{"compound": "Ti2Mo8Ge3Si3", "space_group": "P1", "system": "neutral Ti-on-Ge antisite (next to 2 Ge and 8 Mo), 32-atom cell", "method": "TM", "density of states within about 0.4 eV of the Fermi level [states/eV per atom]": 0.614}
{"compound": "Y2Pt9Sb (yttrium platinum antimonide)", "space_group": "P4/mmm", "system": "Lu dopant on an Y site, 1/4 substitution", "method": "r2SCAN meta-GGA", "density of states within about 0.4 eV of the Fermi level [states/eV per atom]": 0.478}